Computed values

PET-OMat-S (machine-learned potential) run on Al₂CoCu [Fm-3m] finished: longitudinal sound velocity v_l (polycrystalline) = 6.194 km/s, transverse elastic wave velocity in the polycrystal = 3.221 km/s, Debye temperature (elastic) = 463.7 K